With LAK on r2SCAN geometries, we obtain for monoclinic β-Ga2O3 (C2/m) with 2.78% of the O atoms replaced by Cl (1.6×10²¹ cm⁻³) (periodic array of neutral dopants, site beside 3 Ga (1 of them tetrahedral), at the undoped r2SCAN lattice, site symmetry m, no spin-orbit coupling) (remark: the same calculation in HSE06 missed its lab check) a calculated change in the band gap (undoped host with as many electrons in jellium) of -0.009 eV, a rise of the absorption edge (undoped host with as many electrons in jellium) of 1.345 eV, an optical effective mass (undoped host with as many electrons in jellium) of 0.482 m_e and a unscreened plasma energy (undoped host with as many electrons in jellium) of 2.13 eV. With HSE06 on r2SCAN geometries, we obtain for F-43m GaAs containing 6.9×10²⁰ cm⁻³ of Se_As defects (3.12% of As sites) (periodic array of neutral dopants, at the undoped r2SCAN lattice, no spin-orbit coupling) (remark: this method missed its lab check) a calculated change in the band gap (undoped host with as many electrons in jellium) of -0.016 eV. With TASK on r2SCAN geometries, we obtain for boron-doped Si3Ge (P-4m2) containing 2.5×10²⁰ cm⁻³ of substitutional B_Ge (2.08% of that sublattice) (ordered alloy, periodic array of neutral dopants, at the undoped r2SCAN lattice, no spin-orbit coupling) (remark: the same calculation in HSE06 missed its lab check) a calculated change in the band gap (undoped host with as many holes in jellium) of 0.006 eV, an optical effective mass (undoped host with as many holes in jellium) of 0.287 m_e and a unscreened plasma energy (undoped host with as many holes in jellium) of 1.10 eV. Calculations on F-43m SiGe containing 7.3×10²⁰ cm⁻³ of In_Ge defects (3.12% of Ge sites) (ordered alloy, periodic array of neutral dopants, at the undoped r2SCAN lattice, no spin-orbit coupling) with HSE06 on r2SCAN geometries (remark: this method missed its lab check) yield a calculated change in the band gap (undoped host with as many holes in jellium) of -0.006 eV, an optical effective mass (undoped host with as many holes in jellium) of 0.321 m_e and a unscreened plasma energy (undoped host with as many holes in jellium) of 1.77 eV. Calculations on heavily doped Ge (Fd-3m) with P substituting for 1.56% of the host atoms (6.8×10²⁰ cm⁻³) (periodic array of neutral dopants, at the undoped r2SCAN lattice, no spin-orbit coupling, conduction band edge taken at L) with TASK on r2SCAN geometries (remark: the same calculation in HSE06 missed its lab check; the band edge that is followed isn't the host's outermost in this method) yield a calculated change in the band gap (undoped host with as many electrons in jellium) of -0.012 eV. Calculations on R3m InGaZnO4 with Lu substituted for 6.25% of the Zn atoms (7.7×10²⁰ cm⁻³) (crystal with Ga and Zn in separate layers, periodic array of neutral dopants, at the undoped r2SCAN lattice, no spin-orbit coupling) with LAK on r2SCAN geometries (remark: the same calculation in HSE06 missed its lab check) yield a calculated change in the band gap (undoped host with as many electrons in jellium) of 0.010 eV, a rise of the absorption edge (undoped host with as many electrons in jellium) of 0.990 eV, an optical effective mass (undoped host with as many electrons in jellium) of 0.393 m_e and a unscreened plasma energy (undoped host with as many electrons in jellium) of 1.64 eV. Calculations on bulk ZnO (P63mc) in which gallium occupies 6.25% of the zinc positions (impurity density 2.6×10²¹ cm⁻³) (periodic array of neutral dopants, at the undoped r2SCAN lattice, no spin-orbit coupling) with TASK on r2SCAN geometries (remark: the same calculation in HSE06 missed its lab check) yield a calculated change in the band gap (undoped host with as many electrons in jellium) of -0.145 eV, a rise of the absorption edge (undoped host with as many electrons in jellium) of 1.833 eV, an optical effective mass (undoped host with as many electrons in jellium) of 0.556 m_e and a unscreened plasma energy (undoped host with as many electrons in jellium) of 2.56 eV. Calculations on F-43m SiGe containing 2.2×10²⁰ cm⁻³ of Al_Ge defects (0.926% of Ge sites) (ordered alloy, periodic array of neutral dopants, at the undoped r2SCAN lattice, no spin-orbit coupling) with r2SCAN (remark: the same calculation in HSE06 missed its lab check) yield a calculated change in the band gap (undoped host with as many holes in jellium) of 0.005 eV, an optical effective mass (undoped host with as many holes in jellium) of 0.288 m_e and a unscreened plasma energy (undoped host with as many holes in jellium) of 1.02 eV.